{"formula": "Sc₅NbCo₆", "sg": "Immm, No. 71", "xc": "r2SCAN meta-GGA", "saturation magnetization [T]": 0.17, "spin polarization ratio at the Fermi level [%]": 40}